First-principles data

r2SCAN+U gives V₂O₃ in P1 a C45 of 2.3 GPa, a C46 of -0.6 GPa and a C56 of 2.7 GPa.
r²SCAN predicts that Pd₂InGa in P2₁ has an unscreened plasma energy of the conduction electrons of 4.88 eV, a smallest eigenvalue of the unscreened plasma frequency tensor of 4.74 eV, a lowest plasmon energy ħω_pl of 12.55 eV, a Q_LSP (−ε′/ε″) at 633 nm of 0.16, a percentage of solar radiation absorbed by an opaque slab of 39 % and a daylight transmission at 10 nm thickness of 21 %.
HSE gives CsSrIrCl6 in P312 a theoretical VBM–CBM gap of 3.83 eV.
r²SCAN predicts that NiAu₃Sn₆ in P2₁/c has a Fermi-level density of states g(EF) in the presence of SOC of 0.39 per eV per atom.